First-principles data

Within rev-vdW-DF2, the band of the bend of OH bonded to Si (mixed with the Si-O stretch of OH bonded to Si; motion of the slab's own bonds; the 2nd highest in wavenumber of 3 such; one mode per cell) at the reacting site before the step Hf-O-H* + ZrCl4 → Hf-O-ZrCl3* + HCl (earlier: HfCl4 binds at O-H and loses Cl as HCl, then H2O replaces the grafted group's Cl with OH, releasing HCl (three times)) on Q³ α-cristobalite SiO2(101) surface (4.9 SiOH nm⁻²) (1.6 nm² cell) (remark: such values missed their lab check in r2SCAN+rVV10) is found to have a harmonic frequency of 977 cm^-1.